Calculated properties

Interstitial boron atom at the 1/2⟨110⟩ edge dislocation in Ni (space group Fm3̄m) (b = 1/2⟨110⟩, line direction ⟨112⟩, slip plane (111), defect spacing of 8.7 Å along the line) was studied in RPBE, where its distance between B and its closest neighboring atom at the core equals 1.92 Å, its net charge of B at the dislocation core from Löwdin population analysis equals -1.15 e, its local magnetic moment of B at the dislocation core (Hirshfeld partitioning) equals 0.04 Bohr magnetons, its separation between the most favourable binding site and the centre of the dislocation core equals 0.6 Å and its excess Voronoi volume of its most stable site in the clean dislocation core equals 1.6 %.